Relaxed structures from a DFT study of a Si dangling bond (backed by two O and one Si) near the interface of SiO2 on Si(001) (model 2)

They can include metastable forms and reference structures, such as a clean host or a free molecule. Learned potentials proposed many of the starting structures, and made any amorphous part.

A reaction's end (FH7O85Si167), relaxed in r2SCAN:
260
Lattice="12.1738 0 0 0 12.1738 0 0.0833 -0.0539 29.9199" pbc="T T T"
H 12.123 8.18 0.055
Si 9.066 6.952 0.206
Si 7.024 10.748 0.538
Si 4.107 5.25 0.665
O 7.849 7.934 0.665
Si 0.932 0.405 0.814
O 8.604 5.576 0.926
H 3.523 1.233 1.125
Si 10.058 3.008 1.084
O 3.866 6.801 1.057
Si 11.163 7.755 1.089
O 2.044 11.422 1.143
Si 4.909 1.762 1.22
Si 0.021 4.096 1.214
Si 10.907 11.641 1.256
Si 7.314 8.844 1.94
O 2.986 9.1 1.887
Si 6.146 0.055 2.211
Si 8.733 4.591 2.228
Si 1.132 2.334 2.293
Si 4.736 3.761 2.369
Si 3.541 7.65 2.414
Si 9.92 1.15 2.478
Si 12.054 6.067 2.459
Si 10.993 9.654 2.465
Si 2.513 10.564 2.455
Si 6.739 4.273 3.533
Si 5.588 8 3.507
Si 7.929 0.661 3.634
Si 9.032 9.187 3.62
Si 4.353 11.497 3.615
Si 2.955 3.005 3.677
Si 1.795 6.674 3.702
Si 10.274 5.457 3.819
Si 0.635 10.222 3.828
Si 11.646 1.812 3.871
Si 6.13 6.125 4.897
Si 3.678 1.164 4.974
Si 7.309 2.478 4.989
Si 9.639 7.348 5.044
Si 4.938 9.714 5.016
Si 8.492 10.993 5.016
Si 2.392 4.838 5.05
Si 0.049 12.107 5.128
Si 10.973 3.654 5.156
Si 1.222 8.428 5.168
Si 5.488 1.829 6.349
Si 4.292 5.478 6.309
Si 1.895 0.563 6.418
Si 9.114 3.032 6.425
Si 7.858 6.702 6.405
Si 11.502 7.886 6.433
Si 3.103 9.092 6.404
Si 6.705 10.358 6.404
Si 10.336 11.539 6.403
Si 0.618 4.269 6.486
Si 6.097 0.011 7.739
Si 4.884 3.658 7.717
Si 3.681 7.27 7.747
Si 9.741 1.192 7.763
Si 1.253 2.398 7.772
Si 8.503 4.871 7.765
Si 12.144 6.087 7.819
Si 7.281 8.53 7.769
Si 10.939 9.727 7.781
Si 2.485 10.919 7.775
Si 7.922 0.582 9.112
Si 11.587 1.775 9.12
Si 3.071 3.037 9.117
Si 6.691 4.247 9.126
Si 1.835 6.713 9.123
Si 5.467 7.916 9.133
Si 9.111 9.119 9.126
Si 0.623 10.332 9.116
Si 4.295 11.571 9.122
Si 10.321 5.458 9.157
Si 3.672 1.203 10.495
Si 7.291 2.387 10.469
Si 10.947 3.595 10.467
Si 2.446 4.873 10.46
Si 6.104 6.097 10.476
Si 9.73 7.316 10.491
Si 1.229 8.535 10.509
Si 4.874 9.756 10.493
Si 8.53 10.945 10.493
Si 12.2 12.132 10.514
Si 9.12 2.955 11.817
Si 0.605 4.245 11.791
Si 4.28 5.48 11.817
Si 6.699 10.367 11.846
Si 1.866 0.564 11.879
Si 5.488 1.79 11.873
Si 7.915 6.729 11.853
Si 11.547 7.938 11.856
Si 3.048 9.185 11.869
Si 10.366 11.503 11.874
Si 1.254 2.438 13.145
Si 8.504 4.822 13.09
Si 12.127 6.067 13.129
Si 3.698 7.334 13.14
Si 9.715 1.132 13.219
Si 4.904 3.656 13.181
Si 7.356 8.6 13.223
Si 10.982 9.721 13.326
Si 6.039 12.125 13.27
Si 2.439 10.943 13.354
Si 1.811 6.729 14.37
Si 11.603 1.794 14.458
Si 3.085 3.036 14.51
Si 6.746 4.267 14.527
Si 10.273 5.424 14.462
Si 5.525 7.957 14.517
Si 7.873 0.512 14.61
Si 9.138 9.163 14.71
Si 0.604 10.347 14.766
Si 4.277 11.497 14.761
Si 2.54 4.98 15.7
Si 10.977 3.604 15.781
Si 6.357 6.198 15.82
Si 7.405 2.446 15.852
Si 9.406 7.108 15.868
Si 12.151 0.141 16.025
Si 3.67 1.279 15.972
Si 1.172 8.344 15.952
Si 4.87 9.561 16.131
Si 8.491 10.978 16.176
O 7.872 6.654 16.439
Si 0.605 4.497 16.966
Si 4.224 6.027 17.035
Si 11.498 7.302 17.105
Si 5.572 1.993 17.198
Si 9.355 2.612 17.187
Si 10.103 0.275 17.263
Si 3.211 8.219 17.288
Si 1.793 0.912 17.35
O 12.121 5.872 17.616
Si 6.754 9.947 17.583
O 5.311 3.326 18.092
H 2.153 11.958 18.246
O 6.063 0.855 18.251
Si 1.45 3 18.518
O 11.357 8.176 18.46
O 9.141 3.405 18.635
Si 4.261 4.397 18.708
O 2.993 8.54 18.888
O 2.882 3.601 19.041
Si 6.008 11.623 19.02
O 9.843 10.169 19.228
O 8.879 7.801 19.347
Si 7.321 8.326 19.345
Si 10.468 11.652 19.424
O 6.311 7.051 19.472
Si 10.259 8.646 19.527
O 4.517 11.416 19.621
O 0.465 2.905 19.802
O 12.037 11.659 19.878
O 4.866 4.928 20.109
Si 8.898 3.237 20.232
O 7.043 11.708 20.302
O 7.87 2.006 20.455
Si 2.954 8.335 20.497
Si 5.4 6.355 20.647
O 9.626 0.092 20.673
O 2.309 0.038 20.805
O 7.095 9.083 20.798
H 7.14 10.056 20.812
O 11.018 8.649 20.937
Si 8.109 0.525 21.036
O 10.296 2.879 20.955
O 8.245 4.517 20.98
O 4.107 7.287 20.963
O 1.47 7.892 20.956
Si 3.641 11.29 20.975
Si 11.879 2.736 21.21
O 3.247 9.75 21.204
Si 0.736 12.089 21.19
Si 12.21 7.888 21.717
O 0.135 1.289 21.785
O 11.732 6.349 21.781
O 6.308 5.995 21.944
H 7.975 8.443 22.145
O 4.55 11.742 22.224
O 0.116 3.831 22.304
Si 7.338 4.788 22.314
O 0.664 10.954 22.309
H 7.913 0.426 22.483
O 6.57 3.406 22.722
F 8.585 8.092 22.77
Si 12.007 5.277 22.945
O 0.114 8.604 23.177
O 8.227 5.172 23.612
Si 12.217 10.178 23.567
O 1.152 5.775 23.713
Si 4.586 0.018 23.773
O 4.956 1.583 23.765
O 10.713 10.739 23.788
O 10.807 5.303 24.006
Si 6.118 2.646 24.083
O 3.128 11.908 24.416
Si 9.431 4.78 24.622
O 5.701 11.405 24.621
O 9.583 3.166 24.746
O 7.347 1.857 24.802
O 8.194 10.659 24.762
O 0.961 10.462 24.88
O 3.239 5.201 25.008
O 5.601 6.36 24.951
O 6.303 8.891 24.953
Si 9.721 11.085 25.018
O 5.51 3.751 25.082
O 9.674 0.529 25.229
Si 1.655 5.394 25.184
Si 6.72 10.398 25.345
Si 8.844 1.908 25.436
Si 4.748 5.098 25.495
Si 2.382 10.963 25.489
O 0.975 3.97 25.606
Si 6.05 7.605 25.876
O 3.321 9.702 25.877
O 9.216 5.45 26.083
O 1.288 6.614 26.191
O 10.293 10.167 26.22
O 2.915 2.438 26.552
O 7.386 7.248 26.713
O 0.452 1.549 26.814
Si 1.381 2.901 26.763
O 4.863 7.904 26.937
O 2.145 11.741 26.884
O 8.75 2.217 27.019
O 6.669 10.548 26.977
O 4.729 5.157 27.113
H 3.63 2.651 27.162
Si 8.282 6.028 27.27
Si 3.734 8.992 27.283
O 12.017 8.496 27.489
Si 1.093 7.427 27.58
Si 11.121 9.865 27.563
Si 0.897 0.222 27.666
O 7.307 4.818 27.761
O 11.995 11.204 27.843
O 2.425 8.294 27.924
O 5.436 2.918 28.078
O 1.153 3.685 28.143
Si 5.773 4.511 28.149
O 5.495 0.295 28.268
O 4.414 10.054 28.316
Si 5.828 10.869 28.354
O 9.281 0.146 28.494
Si 8.87 1.713 28.532
O 9.152 6.597 28.52
O 0.918 6.275 28.726
O 10.002 9.778 28.759
Si 5.86 1.675 29.042
O 1.268 0.734 29.163
O 7.454 1.811 29.303
Si 1.311 4.785 29.293
O 9.873 2.644 29.394
O 5.491 5.126 29.609
Si 9.391 11.086 29.58
O 2.88 4.723 29.754

A reaction's end (FH7O85Si167), relaxed in HSE06:
260
Lattice="12.1738 0 0 0 12.1738 0 0.0833 -0.0539 29.9199" pbc="T T T"
H 12.102 8.163 0.073
Si 9.05 6.942 0.229
Si 7.031 10.745 0.558
Si 4.108 5.254 0.683
O 7.838 7.925 0.689
Si 0.932 0.405 0.839
O 8.599 5.571 0.955
Si 10.055 3.009 1.115
O 3.893 6.802 1.088
Si 11.146 7.748 1.111
H 3.526 1.227 1.171
Si 4.913 1.755 1.248
Si 0.014 4.098 1.238
O 2.045 11.428 1.171
Si 10.912 11.639 1.288
O 2.988 9.1 1.906
Si 7.313 8.842 1.96
Si 6.154 0.05 2.231
Si 1.131 2.337 2.308
Si 8.736 4.59 2.257
Si 4.743 3.76 2.382
Si 3.545 7.654 2.434
Si 9.924 1.149 2.502
Si 12.047 6.067 2.483
Si 10.993 9.648 2.486
Si 2.515 10.562 2.472
Si 5.59 8.006 3.526
Si 6.74 4.27 3.552
Si 9.03 9.187 3.635
Si 4.358 11.494 3.627
Si 7.933 0.659 3.651
Si 2.959 3.004 3.685
Si 1.795 6.675 3.713
Si 10.273 5.457 3.841
Si 0.637 10.217 3.841
Si 11.651 1.814 3.887
Si 6.132 6.126 4.906
Si 3.681 1.163 4.979
Si 7.31 2.475 5.002
Si 4.942 9.716 5.031
Si 8.494 10.992 5.029
Si 2.393 4.836 5.055
Si 9.638 7.35 5.056
Si 0.051 12.104 5.135
Si 10.975 3.654 5.17
Si 1.224 8.426 5.179
Si 4.293 5.476 6.311
Si 1.898 0.561 6.419
Si 5.489 1.827 6.355
Si 9.115 3.029 6.433
Si 7.857 6.7 6.412
Si 11.502 7.884 6.439
Si 3.106 9.091 6.41
Si 6.708 10.358 6.413
Si 10.339 11.536 6.408
Si 0.622 4.269 6.492
Si 6.099 0.01 7.741
Si 4.885 3.657 7.717
Si 3.683 7.267 7.746
Si 9.743 1.188 7.763
Si 1.256 2.394 7.771
Si 8.503 4.869 7.767
Si 12.145 6.086 7.821
Si 7.281 8.528 7.771
Si 10.941 9.725 7.783
Si 2.486 10.918 7.775
Si 7.925 0.578 9.108
Si 11.591 1.772 9.114
Si 3.073 3.033 9.114
Si 6.691 4.244 9.123
Si 1.837 6.711 9.119
Si 5.467 7.913 9.13
Si 9.112 9.115 9.123
Si 0.625 10.328 9.111
Si 4.296 11.569 9.118
Si 10.321 5.456 9.153
Si 2.447 4.87 10.45
Si 3.674 1.199 10.488
Si 7.292 2.382 10.459
Si 10.947 3.591 10.455
Si 6.104 6.095 10.469
Si 9.73 7.312 10.485
Si 1.23 8.532 10.501
Si 4.874 9.754 10.484
Si 8.531 10.941 10.485
Si 12.201 12.128 10.505
Si 9.122 2.947 11.802
Si 0.605 4.244 11.773
Si 4.28 5.478 11.805
Si 7.914 6.726 11.843
Si 11.549 7.934 11.844
Si 6.699 10.365 11.832
Si 1.867 0.558 11.866
Si 5.491 1.784 11.861
Si 3.049 9.183 11.856
Si 10.369 11.496 11.861
Si 1.251 2.435 13.119
Si 8.505 4.813 13.069
Si 12.127 6.063 13.112
Si 3.696 7.332 13.125
Si 9.715 1.124 13.2
Si 4.91 3.653 13.159
Si 7.355 8.598 13.204
Si 10.987 9.717 13.312
Si 2.439 10.937 13.34
Si 6.039 12.118 13.256
Si 11.604 1.785 14.429
Si 10.274 5.411 14.437
Si 1.808 6.733 14.352
Si 3.083 3.034 14.472
Si 6.751 4.255 14.507
Si 5.524 7.956 14.495
Si 7.877 0.502 14.59
Si 9.139 9.161 14.685
Si 4.275 11.49 14.743
Si 0.607 10.34 14.751
Si 2.548 4.978 15.66
Si 7.407 2.432 15.832
Si 10.977 3.59 15.752
Si 6.364 6.194 15.784
Si 9.406 7.1 15.83
Si 3.664 1.282 15.931
Si 1.166 8.337 15.945
Si 12.157 0.14 15.995
Si 4.869 9.554 16.112
Si 8.497 10.97 16.152
O 7.875 6.65 16.405
Si 0.613 4.485 16.916
Si 4.234 6.022 16.991
Si 11.484 7.28 17.084
Si 10.113 0.269 17.227
Si 5.561 1.98 17.161
Si 9.359 2.595 17.16
Si 1.796 0.919 17.318
Si 3.212 8.203 17.267
O 12.116 5.849 17.558
Si 6.752 9.956 17.554
O 5.324 3.324 18.044
O 5.997 0.82 18.196
H 2.166 11.975 18.219
Si 1.466 3.01 18.477
O 11.319 8.09 18.467
O 9.149 3.37 18.617
Si 4.281 4.393 18.662
O 2.991 8.486 18.873
O 2.902 3.604 18.986
Si 6.016 11.614 19.019
O 9.922 10.171 19.156
Si 7.3 8.338 19.303
O 8.854 7.859 19.418
Si 10.5 11.661 19.392
O 6.3 7.063 19.453
Si 10.269 8.653 19.532
O 4.532 11.377 19.625
O 0.499 2.951 19.771
O 12.065 11.701 19.854
O 4.88 4.922 20.066
Si 8.932 3.22 20.218
O 7.057 11.758 20.243
O 7.917 2.004 20.493
Si 2.952 8.302 20.484
O 9.649 0.081 20.635
Si 5.405 6.342 20.62
F 7.004 9.147 20.647
O 2.332 0.017 20.796
O 10.343 2.904 20.925
O 11.056 8.68 20.922
Si 8.129 0.492 21.013
O 8.271 4.503 20.961
O 4.116 7.265 20.958
O 1.477 7.854 20.958
Si 3.652 11.256 20.969
Si 11.924 2.774 21.179
O 3.236 9.72 21.181
Si 0.757 12.116 21.172
Si 12.22 7.906 21.723
O 0.194 1.336 21.753
O 11.707 6.382 21.822
O 6.323 5.966 21.911
O 4.535 11.69 22.24
O 0.145 3.87 22.277
Si 7.356 4.764 22.282
O 0.639 11.01 22.311
H 7.952 0.367 22.461
O 6.618 3.393 22.741
Si 12.007 5.29 22.954
O 9.017 8.072 23.205
O 0.154 8.648 23.165
H 8.488 7.275 23.279
H 8.394 8.788 23.344
O 8.252 5.224 23.566
Si 12.225 10.211 23.565
O 4.975 1.563 23.728
O 1.138 5.79 23.74
Si 4.596 0.001 23.77
O 10.719 10.754 23.816
O 10.813 5.259 24.022
Si 6.109 2.637 24.083
O 3.151 11.925 24.447
Si 9.418 4.783 24.621
O 5.712 11.395 24.626
O 9.516 3.172 24.747
O 8.199 10.629 24.776
O 7.308 1.858 24.857
O 0.972 10.497 24.873
O 5.462 3.753 25.039
O 3.225 5.241 25.031
O 5.604 6.362 24.964
O 6.324 8.881 24.979
Si 9.722 11.091 25.038
O 9.636 0.532 25.238
Si 1.641 5.413 25.209
Si 6.72 10.398 25.368
Si 8.813 1.909 25.461
Si 4.735 5.102 25.492
Si 2.381 10.987 25.504
O 0.974 3.988 25.639
Si 6.033 7.601 25.905
O 3.305 9.722 25.907
O 9.175 5.464 26.071
O 1.266 6.628 26.215
O 10.289 10.192 26.25
O 2.907 2.458 26.567
Si 1.377 2.918 26.791
O 7.355 7.238 26.755
O 0.445 1.57 26.853
O 4.834 7.906 26.938
O 2.132 11.765 26.894
O 8.765 2.216 27.043
O 6.662 10.554 26.994
O 4.741 5.143 27.107
H 3.618 2.634 27.189
Si 8.264 6.019 27.29
Si 3.719 9.002 27.302
O 12.011 8.514 27.515
Si 1.08 7.439 27.603
Si 11.118 9.883 27.588
Si 0.892 0.236 27.691
O 7.3 4.801 27.773
O 2.414 8.302 27.943
O 11.996 11.217 27.865
O 5.419 2.908 28.1
O 1.161 3.7 28.171
Si 5.765 4.498 28.157
O 5.486 0.286 28.297
O 4.422 10.041 28.338
Si 5.828 10.865 28.378
O 9.285 0.158 28.537
O 9.133 6.579 28.541
Si 8.866 1.72 28.56
O 0.908 6.286 28.746
O 10.004 9.794 28.784
Si 5.85 1.667 29.063
O 1.264 0.732 29.189
O 7.442 1.81 29.309
Si 1.301 4.801 29.32
O 9.854 2.655 29.428
O 5.473 5.121 29.608
Si 9.395 11.095 29.612
O 2.861 4.748 29.799

A reaction's end (FH7O85Si167), relaxed in HSE06:
260
Lattice="12.1738 0 0 0 12.1738 0 0.0833 -0.0539 29.9199" pbc="T T T"
H 12.103 8.156 0.074
Si 9.056 6.938 0.245
Si 7.028 10.752 0.558
Si 4.106 5.256 0.69
O 7.85 7.943 0.675
Si 0.936 0.401 0.834
O 8.579 5.591 0.998
Si 10.045 3.011 1.113
O 3.894 6.805 1.089
Si 11.151 7.746 1.119
H 3.529 1.23 1.197
Si 0.008 4.096 1.238
O 2.05 11.428 1.174
Si 4.916 1.761 1.27
Si 10.915 11.636 1.284
O 2.991 9.101 1.912
Si 7.317 8.847 1.954
Si 6.159 0.05 2.239
Si 1.131 2.336 2.303
Si 8.734 4.587 2.276
Si 4.741 3.768 2.394
Si 3.549 7.655 2.437
Si 9.925 1.148 2.499
Si 12.049 6.064 2.487
Si 10.998 9.649 2.487
Si 2.519 10.564 2.476
Si 5.596 8.007 3.524
Si 6.738 4.269 3.565
Si 9.033 9.187 3.633
Si 4.362 11.495 3.631
Si 7.938 0.659 3.655
Si 2.955 3.006 3.687
Si 1.798 6.675 3.715
Si 10.278 5.455 3.849
Si 0.64 10.219 3.844
Si 11.652 1.813 3.883
Si 6.135 6.13 4.91
Si 3.681 1.165 4.98
Si 7.311 2.473 5.007
Si 4.945 9.715 5.031
Si 8.497 10.992 5.029
Si 2.394 4.837 5.058
Si 9.641 7.352 5.056
Si 0.052 12.106 5.135
Si 10.98 3.65 5.172
Si 1.226 8.426 5.179
Si 4.294 5.48 6.311
Si 1.899 0.564 6.418
Si 5.488 1.828 6.356
Si 9.117 3.032 6.433
Si 7.86 6.705 6.414
Si 11.504 7.887 6.439
Si 3.108 9.092 6.409
Si 6.71 10.361 6.413
Si 10.341 11.538 6.408
Si 0.623 4.271 6.494
Si 6.099 0.013 7.74
Si 4.887 3.661 7.715
Si 3.684 7.27 7.746
Si 9.744 1.191 7.763
Si 1.258 2.397 7.771
Si 8.507 4.873 7.765
Si 12.146 6.09 7.819
Si 7.284 8.533 7.772
Si 10.943 9.729 7.783
Si 2.487 10.921 7.772
Si 7.925 0.585 9.107
Si 11.591 1.776 9.111
Si 3.075 3.039 9.111
Si 6.694 4.249 9.12
Si 1.837 6.716 9.118
Si 5.469 7.918 9.129
Si 9.113 9.122 9.123
Si 0.627 10.334 9.109
Si 4.295 11.573 9.116
Si 10.323 5.462 9.152
Si 2.447 4.875 10.447
Si 3.675 1.206 10.484
Si 7.293 2.39 10.458
Si 10.948 3.596 10.451
Si 6.108 6.099 10.464
Si 9.731 7.319 10.483
Si 1.23 8.537 10.498
Si 4.874 9.759 10.481
Si 8.532 10.95 10.483
Si 0.028 12.135 10.501
Si 9.123 2.958 11.799
Si 0.604 4.249 11.77
Si 4.284 5.483 11.798
Si 7.916 6.732 11.84
Si 11.549 7.943 11.841
Si 6.699 10.373 11.827
Si 1.867 0.569 11.86
Si 5.49 1.794 11.857
Si 3.049 9.19 11.851
Si 10.37 11.507 11.857
Si 1.252 2.444 13.119
Si 8.507 4.822 13.069
Si 12.125 6.068 13.104
Si 3.701 7.337 13.114
Si 9.719 1.137 13.196
Si 4.908 3.661 13.159
Si 7.357 8.607 13.197
Si 6.038 12.129 13.249
Si 10.985 9.729 13.306
Si 2.438 10.949 13.329
Si 1.812 6.734 14.333
Si 11.605 1.8 14.432
Si 10.275 5.424 14.438
Si 3.081 3.045 14.474
Si 6.75 4.265 14.503
Si 5.526 7.965 14.485
Si 7.879 0.514 14.576
Si 9.137 9.171 14.68
Si 0.606 10.358 14.739
Si 4.271 11.502 14.732
Si 2.542 4.99 15.663
Si 7.408 2.439 15.823
Si 10.981 3.606 15.756
Si 6.364 6.207 15.777
Si 9.408 7.116 15.832
Si 3.657 1.288 15.929
Si 1.175 8.348 15.906
Si 12.156 0.153 15.998
Si 4.864 9.569 16.094
Si 8.491 10.985 16.138
O 7.875 6.663 16.396
Si 0.608 4.514 16.933
Si 4.231 6.045 16.981
Si 5.558 1.995 17.146
Si 11.504 7.316 17.06
Si 10.106 0.275 17.224
Si 9.356 2.613 17.156
Si 3.204 8.221 17.239
Si 1.788 0.945 17.325
Si 6.746 9.969 17.534
O 12.114 5.885 17.569
O 5.314 3.354 17.997
O 5.996 0.867 18.227
H 2.156 12.001 18.227
O 11.378 8.197 18.412
Si 1.464 3.04 18.496
O 9.138 3.413 18.599
Si 4.284 4.417 18.648
O 2.954 8.515 18.834
O 2.908 3.628 18.99
Si 5.992 11.636 18.99
O 8.891 7.788 19.22
O 9.863 10.165 19.205
Si 7.349 8.346 19.275
Si 10.475 11.652 19.385
O 6.302 7.124 19.501
Si 10.259 8.632 19.469
O 4.527 11.382 19.623
O 0.511 2.984 19.804
O 12.039 11.671 19.845
O 4.927 4.924 20.036
Si 8.913 3.258 20.198
O 7.06 11.745 20.24
O 7.888 2.032 20.432
Si 2.913 8.304 20.443
O 9.629 0.106 20.62
Si 5.386 6.355 20.624
H 7.332 10.154 20.628
O 7.258 9.185 20.689
O 2.308 0.021 20.777
O 10.321 2.906 20.897
O 4.037 7.217 20.881
O 1.425 7.869 20.901
O 10.957 8.571 20.908
Si 8.121 0.548 20.994
O 8.258 4.524 20.965
Si 3.627 11.255 20.96
O 3.185 9.725 21.136
Si 11.898 2.769 21.186
Si 0.736 12.102 21.156
O 0.151 1.314 21.731
Si 12.187 7.871 21.689
O 11.72 6.336 21.819
O 6.291 5.968 21.919
H 6.281 8.989 21.906
O 4.51 11.71 22.219
O 0.092 3.828 22.329
Si 7.341 4.784 22.295
O 0.625 10.99 22.29
H 7.926 0.43 22.438
F 5.592 8.934 22.551
O 6.61 3.396 22.733
Si 12 5.269 22.981
O 0.094 8.627 23.126
Si 12.216 10.192 23.547
O 8.247 5.215 23.572
O 4.994 1.539 23.731
O 1.146 5.763 23.744
Si 4.6 -0.022 23.764
O 10.71 10.73 23.805
O 10.803 5.307 24.047
Si 6.118 2.627 24.076
O 3.152 11.902 24.438
Si 9.407 4.796 24.629
O 5.709 11.364 24.617
O 7.336 1.858 24.832
O 9.542 3.186 24.756
O 0.979 10.457 24.845
O 8.205 10.663 24.792
O 5.467 3.733 25.043
O 3.242 5.239 25.038
O 5.638 6.343 24.995
Si 9.728 11.1 25.036
O 6.384 8.866 25.091
O 9.676 0.545 25.222
Si 1.658 5.404 25.216
Si 6.733 10.399 25.385
Si 8.836 1.914 25.452
Si 4.754 5.089 25.501
Si 2.382 10.959 25.49
O 0.991 3.981 25.65
O 3.301 9.698 25.907
Si 6.043 7.576 25.956
O 9.159 5.465 26.085
O 1.273 6.625 26.213
O 10.304 10.193 26.241
O 2.912 2.436 26.581
Si 1.386 2.906 26.8
O 0.448 1.562 26.855
O 7.333 7.201 26.851
O 2.119 11.744 26.873
O 8.766 2.204 27.036
O 4.807 7.866 26.955
O 6.672 10.616 27.01
O 4.752 5.12 27.116
H 3.628 2.622 27.195
Si 8.265 5.983 27.329
Si 3.713 8.982 27.305
O 12.001 8.502 27.51
Si 1.075 7.432 27.602
Si 11.118 9.877 27.587
Si 0.895 0.224 27.686
O 7.314 4.752 27.808
O 11.997 11.207 27.873
O 2.399 8.304 27.954
O 5.402 2.895 28.12
O 1.167 3.686 28.182
Si 5.768 4.479 28.174
O 5.427 0.281 28.334
O 4.426 10.023 28.333
Si 5.815 10.871 28.384
O 9.3 0.158 28.537
Si 8.86 1.713 28.555
O 9.158 6.534 28.568
O 0.901 6.276 28.741
O 9.998 9.789 28.778
Si 5.834 1.657 29.081
O 1.277 0.718 29.183
O 7.432 1.777 29.298
Si 1.299 4.795 29.323
O 9.831 2.662 29.429
O 5.473 5.115 29.619
Si 9.395 11.091 29.609
O 2.857 4.75 29.81
